Simulation summary

Compound & Case & Theory & Remark & Solution energy E$_{sol}$ (elemental solute reference) [eV] \\
\hline
D03 TaW$_{3}$ & isolated Al impurity & r2SCAN meta-GGA & it replaces W; with a chemical potential of -0.03 eV for the replaced atom & 0.45 \\
δ-niobium(III) nitride & dilute niobium-site hafnium & r2SCAN meta-GGA & with a chemical potential of -0.69 eV for the replaced atom & -2.46 \\